* a shorted capacitor of polar (Pca21) Hf0.5Zr0.5O2 (001) between W(110) electrodes, 8 cation planes thick, ordered alloy, bcc W strained to fit the film, abrupt single-domain model, polarization counted from cubic fluorite, with 1/2 F added for each outermost cation at its top interface, polarized toward the top interface: LDA on r2SCAN+rVV10 geometries (remark: not checked against measurements; includes any change in the interface's reconstruction) energy change from the stoichiometric interface (relative to F2 at 0 K, uncorrected) -4.28 eV per F added